Calculated properties

gas-phase ion-pair formation e⁻ + BMe(NMe2)2 → BMe(NMe2)⁺ + NMe2⁻ + e⁻ by ωB97M-V//ωB97X-D3(BJ) (remark: not checked against measurements) => thermochemical threshold energy at 0 K 9.77 eV
loss of Br⁻ from AsO$_{2}$Br on gas-phase electron attachment to leave neutral AsO$_{2}$ by PBE0-D3(BJ)//ωB97X-D3(BJ) (remark: not checked against measurements) => thermochemical threshold energy at 0 K -1.14 eV
the gas-phase ion-pair formation e⁻ + RhCl4 → RhCl3⁺ + Cl⁻ + e⁻ by B2GP-PLYP-D3(BJ)//ωB97X-D3(BJ) (remark: not checked against measurements; a ground state's spin is unsure) => thermochemical threshold energy at 0 K 8.31 eV
gas-phase ion-pair formation e⁻ + Ta(NEt2)3 → Ta(NEt2)2⁺ (rearranged) + NEt2⁻ + e⁻ by ωB97M-V//ωB97X-D3(BJ) (remark: not checked against measurements; a ground state's spin is unsure; spin-contaminated) => thermochemical threshold energy at 0 K 8.47 eV
dissociative attachment of a free electron to H$_{2}$O$_{2}$ (gas phase, products HO$_{2}$⁻ and H), parent molecule: hydrogen peroxide by r²SCAN-D4//ωB97X-D3(BJ) (remark: not checked against measurements) => thermochemical threshold energy at 0 K 2.65 eV
loss of O⁻ from CoOCl on gas-phase electron attachment to leave neutral CoCl by r²SCAN-D4//ωB97X-D3(BJ) (remark: not checked against measurements) => thermochemical threshold energy at 0 K 3.30 eV
loss of I⁻ from IrO$_{2}$I on gas-phase electron attachment to leave neutral IrO$_{2}$ by PBE0-D3(BJ)//ωB97X-D3(BJ) (remark: not checked against measurements) => thermochemical threshold energy at 0 K -0.34 eV
gas-phase ion-pair dissociation e⁻ + C$_{2}$HF → C$_{2}$H⁺ + F⁻ + e⁻, parent molecule: fluoroacetylene by CCSD(T)//ωB97X-D3(BJ) (remark: not checked against measurements) => thermochemical threshold energy at 0 K 13.77 eV
the gas-phase ion-pair formation e⁻ + SiH2F → SiHF⁺ + H⁻ + e⁻ by B2GP-PLYP-D3(BJ)//ωB97X-D3(BJ) (remark: not checked against measurements) => thermochemical threshold energy at 0 K 11.30 eV
the gas-phase dissociative ionization e⁻ + SnMe2I → SnMe2⁺ + I + 2 e⁻ by r²SCAN-D4//ωB97X-D3(BJ) (remark: not checked against measurements) => thermochemical threshold energy at 0 K 9.58 eV
the gas-phase ion-pair formation e⁻ + LaH(OMe)2 → La(OMe)2⁺ + H⁻ + e⁻ by B2GP-PLYP-D3(BJ)//ωB97X-D3(BJ) (remark: not checked against measurements) => thermochemical threshold energy at 0 K 6.94 eV
gas-phase dissociative electron attachment e⁻ + GaH(NMe2)2 → GaH(NMe2) + NMe2⁻ by B2GP-PLYP-D3(BJ)//ωB97X-D3(BJ) (remark: not checked against measurements) => thermochemical threshold energy at 0 K 2.78 eV